Computed values

rhombohedral Cu4Ti11S24 (R-3, No. 148) by r2SCAN meta-GGA -> heat of formation -1.29 eV atom⁻¹
NaScSe2 (R-3m), temperature: 300, grain: 20 by Boltzmann equation in PET-MAD, on a structure that the potential relaxed and DFT didn't -> mean phonon thermal conductivity κph at 300 K and 20 nm grain size from the Boltzmann transport equation with a machine-learned interatomic potential 3.01 W/mK
orthorhombic ReO2 by r2SCAN meta-GGA -> calculated minimum vertical gap between the valence and conduction bands 0.62 eV
cubic Ba2PtTiO6 (Fm-3m, No. 225) by r²SCAN, averaged at 300 K, over all directions -> mean hole effective mass mh* 2.53 m₀